ZrPb$_2$SiO$_6$ (space group Amm2) | r2SCAN | formation enthalpy -2.5 eV atom⁻¹
Co$_2$PtPdNi$_4$ intermetallic (space group Pmmm) | MACE-MPA-0 (machine-learned potential) | formation enthalpy 0.0 eV atom⁻¹
tantalum titanium nitride (TaTiN$_2$) (space group Amm2) | MACE-MPA-0 (machine-learned potential) | formation enthalpy -1.3 eV atom⁻¹
Heusler SnRh$_2$Mn (space group Fm$\bar{3}$m) | PBE | formation enthalpy -0.4 eV atom⁻¹
ordered Hg$_{0.5}$Zn$_{0.5}$Se (space group P3m1) | optB88-vdW | formation enthalpy -0.5 eV atom⁻¹
K3SbFe2O6 (space group C2/m) | PBE+U | formation enthalpy -1.8 eV atom⁻¹
InBAl2Sb4 (space group Pm) | LDA | formation enthalpy 0.1 eV atom⁻¹
SrMgSi (space group P4/nmm) | WC | formation enthalpy -0.4 eV atom⁻¹
ordered Hf$_{0.5}$Zr$_{0.5}$NiSi$_2$ (space group Pm) | r2SCAN (remark: doubtful: it includes the strain energy of another functional's geometry) | formation enthalpy -0.6 eV atom⁻¹
sodium copper niobium oxide (Na$_2$CuNbO$_4$) (space group P$\bar{6}$m2) | PBEsol | formation enthalpy -1.6 eV atom⁻¹
magnesium lanthanum yttrium oxide (MgLaYO$_4$) (space group I4mm) | PBE (remark: doubtful: it includes the strain energy of another functional's geometry) | formation enthalpy -3.0 eV atom⁻¹
cadmium manganese telluride (CdMn$_2$Te$_3$) (space group P3m1) | PBE | formation enthalpy -0.2 eV atom⁻¹
lead zinc telluride (Pb$_2$ZnTe$_3$) (space group P$\bar{3}$m1) | PBE | formation enthalpy -0.3 eV atom⁻¹
Y$_2$CoZn$_4$Pb$_4$ intermetallic (space group Pmm2) | PBE | formation enthalpy -0.1 eV atom⁻¹
vanadium molybdenum phosphide (VMoP$_2$) (space group P3m1) | LDA | formation enthalpy -0.8 eV atom⁻¹
ordered Zr$_{0.25}$Hf$_{0.75}$Si (space group Pm) | PBE | formation enthalpy -0.8 eV atom⁻¹
MgSiN2 (space group P3m1) | MACE-MPA-0 (machine-learned potential) | formation enthalpy -0.9 eV atom⁻¹
Sn2ZrSe3Te3 (space group P3m1) | optB88-vdW | formation enthalpy -0.5 eV atom⁻¹
MoHfCN (space group P3m1) | LAK (remark: doubtful: it includes the strain energy of another functional's geometry) | formation enthalpy -0.7 eV atom⁻¹
hafnium zirconium copper phosphide (HfZrCuP) (space group P2$_1$/m) | MACE-MPA-0 (machine-learned potential) | formation enthalpy -0.8 eV atom⁻¹
TiPTe$_3$, two-dimensional crystal | MACE-MPA-0 (machine-learned potential) | formation enthalpy -0.4 eV atom⁻¹
Rb3NiO3 (space group P21/c) | PBE+U | formation enthalpy -1.3 eV atom⁻¹
PbGe2Se3 (space group Immm) | LDA (remark: doubtful: it includes the strain energy of another functional's geometry) | formation enthalpy -0.3 eV atom⁻¹
AgPt intermetallic (space group P$\bar{6}$m2) | BLYP | formation enthalpy -0.1 eV atom⁻¹